{"compound": "Cd4Al6O12S", "space_group": "I-43m, #217", "system": "neutral Cd_Al center, 46 atoms per supercell", "method": "HSE", "theoretical largest gap near E_F [eV]": 2.957, "theoretical E_LUMO − E_HOMO [eV]": 0.875, "total magnetic moment per cell [Bohr magnetons]": 1, "largest local spin magnetic moment μ_spin [Bohr magnetons]": 0.178}
{"compound": "Fe3Al2Si3", "space_group": "P-1, #2", "method": "GGA-PBEsol", "remark": "doubtful: the gap is so narrow that the bands may be inverted", "electron effective mass m* [m_e]": 0.84}
{"compound": "Sc4GeTe4", "space_group": "C2/m", "system": "Bi substituting for Te (4-fold site), 1 in 24", "method": "r²SCAN", "substitution energy E_sub [eV]": 2.1}
{"compound": "TaNbP2", "space_group": "Pc, #7", "system": "S_P center (next to 4 Nb and 2 Ta), x_S = 6.25%", "method": "HSE", "remark": "doubtful: the cell isn't fully relaxed", "theoretical E_LUMO − E_HOMO [eV]": 0.000}
{"compound": "CdHg2ZnS4", "space_group": "I-42m, #121", "method": "Stillinger-Weber (force field)", "remark": "without LO-TO splitting", "highest optical phonon frequency at Γ [1/cm]": 418}
{"compound": "CuInCl4", "space_group": "I-4, #82", "system": "Al_In center, x_Al = 12.5%", "method": "LDA", "theoretical largest gap near E_F [eV]": 1.304, "theoretical E_LUMO − E_HOMO [eV]": 1.304}
{"compound": "Mn2InTaO6", "space_group": "R3, #146", "system": "F_O center (site 1 of 2), 1 out of 24", "method": "PBEsol+DMFT", "highest long-lived on-site d-electron moment in the paramagnetic (PM) phase [Bohr magnetons]": 4.844, "largest instantaneous d-electron local moment [Bohr magnetons]": 4.860}
{"compound": "YTlSSe", "space_group": "P63mc, #186", "system": "Te_S center, 1 out of 8", "method": "r²SCAN", "cell length a [angstrom]": 4.109, "c-axis length [angstrom]": 15.44, "mean dopant–neighbour distance over the 3 closest atoms [angstrom]": 3.070, "volumetric strain based on volume per atom [%]": 2.009}
{"compound": "SnSi2Ge3", "space_group": "P21, #4", "system": "Nb_Sn center, 1 out of 4", "method": "r²SCAN", "cell length a [angstrom]": 5.797, "cell parameter along the b axis [angstrom]": 5.676, "c-axis length [angstrom]": 9.001, "mean dopant–neighbour distance over the 4 closest atoms [angstrom]": 2.556, "volumetric strain based on volume per atom [%]": -0.408}
{"compound": "TlMnVCl6 (11-20)", "space_group": "P312, #149", "system": "6.3 Å thin film", "method": "GGA-PBEsol", "magnetization M [Bohr magnetons per atom]": 0.8}
{"compound": "BeAs2", "space_group": "P21/c", "system": "neutral As vacancy (site 1 of 4), 48-atom cell, As-rich", "method": "LDA", "remark": "doubtful: it includes the strain energy of another functional's geometry", "energy of formation [eV]": 3.0}
{"compound": "ZrTiSe4", "space_group": "P2/m", "method": "r²SCAN+D3(BJ)", "cell length a [angstrom]": 6.082, "cell parameter along the b axis [angstrom]": 3.670, "c-axis length [angstrom]": 6.362, "crystallographic density D_x [g/cm^3]": 5.320, "average nearest-neighbor distance ⟨d_NN⟩ [angstrom]": 2.590, "average distance d_avg from Se to the 3 nearest atoms [angstrom]": 2.622}
{"compound": "Si7C5", "space_group": "Pm, #6", "method": "r²SCAN", "cell length a [angstrom]": 5.218, "cell parameter along the b axis [angstrom]": 2.951, "c-axis length [angstrom]": 9.157}
{"compound": "Ca2La2InSnGe4", "space_group": "P2/m, #10", "method": "MS2", "N(E) within ~0.4 eV of E_F [states/eV per atom]": 0.382}
{"compound": "Y4Ir4Ga", "space_group": "C2/m, #12", "system": "neutral Ga_Ir center (10-fold site), 27 atoms per supercell", "method": "r²SCAN", "mean outward displacement of first-shell atoms from the defect site [angstrom]": 0.028, "maximum atomic displacement in the host lattice [angstrom]": 0.126}
{"compound": "Ba3V2O8", "space_group": "R-3m", "system": "As substituting for O (5-fold site), 1 in 16", "method": "DD-r²SCANH", "theoretical E_LUMO − E_HOMO [eV]": 2.340, "total magnetic moment per cell [Bohr magnetons]": 1, "largest local spin magnetic moment μ_spin [Bohr magnetons]": 0.412}
{"compound": "Cd6SSeTe4", "space_group": "Cm, #8", "system": "neutral V_Te center (site 2 of 4), pure-element reservoirs, 24-atom supercell", "method": "GGA-PBEsol", "energy of formation [eV]": 2.6}
{"compound": "SrSbS2I", "space_group": "P21/m", "system": "(110) surface, 4.2 Å film", "method": "HSE", "E_vac − E_VBM [eV]": 6.5}
{"compound": "A15 Nb3Pt", "system": "Y_Nb center, 1 out of 24", "method": "GGA-PBEsol", "N(E) within ~0.4 eV of E_F [states/eV per atom]": 1.023}
{"compound": "GeTiO4", "space_group": "Pmmm, #47", "method": "LAK", "m_h* (harmonic average over directions) [m_e]": 1.690}
{"compound": "Pb3S2Se (100)", "space_group": "Immm, #71", "system": "8.4 Å thin film", "method": "r²SCAN", "EA [eV]": 3.2}
{"compound": "stannite Cu2CdGeSe4", "space_group": "I-42m", "system": "Nb substituting for Cd, 1 in 4", "method": "vdW-DF3-opt2", "theoretical E_LUMO − E_HOMO [eV]": 0.000}
{"compound": "Bi2Sb2Se3Te3", "system": "neutral Bi_Te center (3-fold site) in a sheet, 20 atoms per supercell", "method": "HISS", "total magnetic moment per cell [Bohr magnetons]": 1, "largest local spin magnetic moment μ_spin [Bohr magnetons]": 0.230}
{"compound": "Pt3Ni (11-20)", "space_group": "R-3m, #166", "system": "4.1 Å thin film", "method": "GGA-PBEsol", "E_vac − E_F [eV]": 5.2}